Si(001)–Si4O5N2 interface, N vacancy (charge +1; 1.9 Å into the amorphous Si4O5N2 from the interface; nearest its centre are O at 0.2 Å, Si at 1.7 Å and Si at 1.8 Å) in a stack by PBEsol on HSE06 geometries (remark: atoms' shifts narrowly missed their lab check; one small model of the interface; atoms move off their sites) → defect-induced N 1s BE shift in the initial-state approximation (one atom, 2.7 Å from the defect center) 0.92 eV, defect-induced O 1s BE shift in the initial-state approximation (one atom, 2.7 Å from the defect center) 0.84 eV, defect-induced initial-state N 1s binding-energy shift for one atom 2.8 Å from the defect center (lower-valued of 2 site types at that distance) 0.62 eV, initial-state contribution to the defect-induced N 1s binding-energy shift ΔEB of an individual atom 2.8 Å from the defect center (algebraically higher of 2 distinct shifts at that distance) 0.70 eV, defect-induced Si 2p BE shift in the initial-state approximation (one atom, 3.0 Å from the defect center) 0.67 eV, defect-induced O 1s BE shift in the initial-state approximation (one atom, 3.0 Å from the defect center) 0.48 eV
amorphous oxide of Ga and Zn in the atomic ratio 1:5, Ga atom (neighbours O at 1.86, 1.87 and 1.88 Å; nearest metal Zn at 2.68 Å; 1.86 Å from the defect) with the most spin in its sphere at an O vacancy holding one H (charge 0; as H on metal; the missing O was bonded to 1 Ga and 3 Zn; nearest metals Zn at 1.6 Å, Ga at 1.9 Å, Zn at 2.3 Å, Zn at 2.3 Å and Ga at 3.2 Å) by r2SCAN (remark: not checked against measurements; a learned potential made the glass; it may ionize in a larger cell; this method's Ga and In couplings were 30 to 70% too small in two measured radicals; the isotropic part lacks core polarization; this form is never the stable one in HSE06) → ⁶⁹Ga isotropic HFC constant 2582 MHz, gallium-69 principal hyperfine value of least magnitude 2519 MHz, intermediate-magnitude principal value of the ⁶⁹Ga hyperfine tensor 2522 MHz, ⁶⁹Ga HFC tensor principal value of greatest magnitude 2704 MHz
monoclinic ZrO2 [P21/c], Ge on Zr's site next to Si on Zr's site, charge +1, spin 1/2, about C1 symmetry, nucleus: Zr with 7 O at 2.04 to 2.27 Å, 2.25 Å from the atom with the most spin by HSE06 (remark: the isotropic part is numerically unsure by about 3 MHz; the isotropic part lacks core polarization) → A(⁹¹Zr) principal value (smallest in magnitude) 5.16 MHz, ⁹¹Zr principal hyperfine coupling constant of intermediate magnitude 5.57 MHz, largest-magnitude principal value of the ⁹¹Zr hyperfine tensor 6.22 MHz
Ti3SiC2 [P63/mmc], Cd migration by the vacancy mechanism, on Si's site, paired with a vacancy of Si by RPBE on r²SCAN geometries (remark: not checked against measurements) → solute–vacancy binding energy (positive = attractive) -0.02 eV
monoclinic HfO2(010) between W(110) electrodes, W atom (bonded to 10 W at 2.64 to 3.15 Å and 1 Hf at 3.18 Å; 3.8 Å from the defect's centre; in the electrode's outer plane) at C on O's site (1.4 Å outside the electrode's outer plane) in a stack by r²SCAN ΔSCF (remark: atoms' shifts narrowly missed their lab check; one small model of the interface; atoms move off their sites) → W 4f7/2 XPS peak position in binding energy (EF = 0, calibrated to one measured peak) 30.53 eV, W 4f binding energy shift with respect to the average peak position within the electrode without the defect -0.50 eV
Mg diffusion along the Σ5(210)[001] symmetric tilt GB in bcc Mo by PBEsol (remark: the same calculation in r2SCAN missed its lab check; may depend on the cell's width) → Em of the Mg–vacancy complex on Mo sites, ∥ [001] 2.36 eV, Em of the Mg–vacancy complex on Mo sites, ∥ [1-20] 2.89 eV, Em of the Mg interstitial/interstitialcy along [1-20] 1.91 eV
[Au(NO3)2(H2O)2]⁺ in aqueous solution, square planar, singlet, ligand bound by 2 O; ligand, in any protonation state: nitrate by B3LYP-D4/C-PCM with no outer waters → bond distance R(Au–O) to the ligand 1.989 Å, length of the Au–O(aqua) bond 2.046 Å
Al7BN8 [Cm], Cd(B), chemically ordered alloy by r2SCAN → QTAIM charge of the Cd atom with the defect in the 0 charge state 1.02 e, QTAIM charge of the Cd atom with the defect in the -1 charge state 0.98 e
PtSe2 monolayer on a polar single-layer CuGaP2Se6 substrate, √3×√3 on 1×1, 30° twist, polar layer lattice-matched by strain, its polarization P directed away from PtSe2, contact at its Cu-free surface by rev-vdW-DF2 (remark: not checked against measurements) → E_VBM − E_vac (top side) -5.778 eV, conduction-band minimum (CBM) measured from the upper-surface vacuum level -5.295 eV
reaction HI* → H* + I* on Ru(0001) precovered with 0.6 cymene per nm², 1.59 nm² cell, cymene: p-cymene by optB88-vdW//rev-vdW-DF2 (remark: the same calculation in rev-vdW-DF2 missed its lab check on clean surfaces' barriers; an adsorbed state may be short-lived; the path may rise further; only an estimate, as no saddle converged) → forward barrier Ea,fwd, referenced to the adsorbed reactant 0.17 eV
zinc-blende InP, In(P), charge 0, spin 1, about C3v symmetry, nucleus: In with 3 P at 2.56 to 2.57 Å and 1 In at 2.65 Å, 2.65 Å from the atom with the most spin by HSE06 → site spin magnetisation (Voronoi-cell integration) 0.003 electrons, s-projected spin magnetization within the atom's PAW sphere -0.009 electrons, l = 1 component of the spin population in the atom's PAW sphere -0.010 electrons, d-projected spin magnetization within the atom's PAW sphere 0.011 electrons
amorphous SiO2 with 1.4 free OH per nm², etch step (*O)3Si(OH) + H2O(g) → (*O)2Si(OH)2 + *OH (H2O breaking the Si-O back bond), at the Si that starts bonded to O at 1.62, O at 1.63, O at 1.65 and O at 1.66 Å, whose 1.66 Å bond breaks, 1.45 nm² cell by r²SCAN+rVV10 (remark: one patch of a glass that a learned potential made; one site of one small amorphous model; the surface is metastable, as it has a lower form) → r(Si–O) (newly formed bond, product) 1.64 Å, r(O–H) (newly formed bond, product) 0.97 Å
the aqueous oxidation of the Ge-H bond of Ge(SiH3)3-H (a cluster model of SiGe) by H2O2 with NH3, 3 further explicit waters, etchant at 1 mol/L, its parts already together, one-step oxidation by r²SCAN-D4/SMD//B3LYP-D4 (remark: this method missed its lab check) → Gibbs free energy of the reactant complex relative to the separated reactants at 25 °C 29.5 kJ/mol, ΔGTS relative to separated reactants, Ge-O formation, H-O formation, Ge-H scission, O-O scission and H transfer, 25 °C 88.1 kJ/mol, relative Gibbs energy of the post-reaction complex (25 °C, separated reactants as zero) -317.8 kJ/mol
freestanding anatase (I41/amd) TiO2 (101) slab with 6 cation layers, (2×1) surface supercell, unpassivated, 2 Dy_Ti + 1 V_O per 39 Å², dopants in the central layers by r²SCAN on r²SCAN+rVV10 geometries (remark: not checked against measurements) → solution energy (taking up bixbyite Dy2O3 and giving off rutile TiO2) 1.010 eV per Dy, magnitude of the change in the vacuum-level step ΔE_vac due to doping 0.18 eV
clean m-HfO2(001), F atom (bonded to Mo; F-Mo 1.81 Å; one of 2 alike) of intact adsorbed MoF6, areal coverage of 0.95 per square nanometer by PBEsol ΔSCF on r²SCAN+rVV10 geometries (remark: its lab check passed, but had no case like this; the surface is metastable, as it has a lower form; partly dissociated, with a bond stretched by over 18%; at best metastable, as a reacted form is lower; a bond of the surface opens; less sure, as electrons probably drifted into a level that the hole pulls down) → F 1s core ionization energy (relative to the vacuum level of the surface with no adsorbate, calibrated using one experimental peak) 691.24 eV
Br-terminated Si(100)-(2×1) (one Br per dimer atom), etch step (*Si)2SiBr2 + F2(g) → (*Si)SiBr2F + *SiF (F2 breaking the Si-Si back bond; once the site has reacted with 1 Br2), 1.18 nm² surface cell by HSE06-D3(BJ)//r²SCAN+rVV10 (remark: not checked against measurements; includes the strain of a crowded layer; one ligand starts as a bridge to another atom; other bonds change too) → relative energy of the product (separated reactants = 0) -7.89 eV